BiCsHf2S6 (C2/m) was studied in r2SCAN+rVV10, where its formation energy equals -1.4 eV per atom.

Within r2SCAN, Co4NiPt (C2) is found to have a formation energy of 0.0 eV per atom.

Within r2SCAN, NaCu6O8 (Pmn21) is found to have a formation energy of -0.8 eV per atom.

Within r2SCAN, GeNaSe5Sr5 (Amm2) is found to have a formation energy of -2.0 eV per atom.

Within r2SCAN, AsTaW2 (P4/nmm) is found to have a formation energy of -0.2 eV per atom.

In3SbTe2 (P-3m1) was studied in r2SCAN, where its formation energy equals -0.3 eV per atom.

Ba3Cu2Lu2O5Te2 (I4/mmm) was studied in SCAN, where its formation energy equals -2.5 eV per atom.

Within HSEsol, CdZnSe2 (P-4m2) is found to have a formation energy of -0.8 eV per atom.

Within r2SCAN+D4, 1T-TiTe2 (P-3m1) is found to have a formation energy of -0.8 eV per atom. Measurements on TiTe2 (P-3m1) find a formation enthalpy of -50.9 kcal/mol, or -0.736 eV/atom.

Within HSE06, AgCu2Ga3O6 (P63/mmc) is found to have a formation energy of -1.4 eV per atom.

Within r2SCAN+U, La2O6W (P212121) is found to have a formation energy of -3.3 eV per atom. In experiments on La2O6W (phase not stated), the formation enthalpy is -2807 kJ/mol, or -3.233 eV/atom.

Within r2SCAN, AuCo15Ga16 (Fm-3m) is found to have a formation energy of -0.2 eV per atom.

Within r2SCAN, AsB3Na (P-3m1) is found to have a formation energy of -0.2 eV per atom.

Within rev-vdW-DF2, RhSe2Ta6 (I4/mmm) is found to have a formation energy of -0.4 eV per atom.

CsLu7Na2O12 (C2/m) was studied in r2SCAN, where its formation energy equals -3.3 eV per atom.

Cu4Te4Ti (P-43m) was studied in r2SCANh, where its formation energy equals -0.4 eV per atom.